Simulation summary

## ZrNb5C6 (zirconium niobium carbide) (C2/m, monoclinic), point defect B_i
r2SCAN results
net cell magnetic moment change ΔM for one added B atom: 0.00 μB

## Zr5NbC6 (zirconium niobium carbide) (C2/m, monoclinic), point defect B_i
r2SCAN results
net cell magnetic moment change ΔM for one added B atom: 0.00 μB

## Zr3PbO (Cmcm), interstitial B
r2SCAN results
net cell magnetic moment change ΔM for one added B atom: 0.00 μB

## ScHf2N3 (scandium hafnium nitride) (P-3m1, trigonal), point defect B_i
r2SCAN results
net cell magnetic moment change ΔM for one added B atom: 0.00 μB